First-principles data

PBEsol gives Nb2Ir3Co3 [P-6m2, hexagonal] an electronic density of states near the Fermi level (within about 0.2 eV) of 0.721 states/eV per atom, a spin polarization ratio near the Fermi energy of 3.47 % and a maximum site-projected spin moment of 0.210 Bohr magnetons.
PBEsol predicts that Li3BiSe4 [Cmmm, orthorhombic] has an electronic density of states near the Fermi level (within about 0.2 eV) of 0.237 states/eV per atom.